Simulation summary

With r2SCAN+rVV10, we obtain for a 3-atom Re cluster on Mo(110), with half a layer of O in threefold hollows (2×1) (lowest form found, including any reaction with the surface) (remark: it reacts with the surface, and a lower structure may well be missing) a minimum Re–Re distance within the cluster of 2.42 angstrom, a min. distance to a surface oxygen atom of 1.82 angstrom, a Q_Bader of the cluster of 0.97 e, a μ_spin(cluster), Hirshfeld of 0.0 μ_B and an E_adh, frozen free-cluster reference (positive = bound) of 14.15 eV.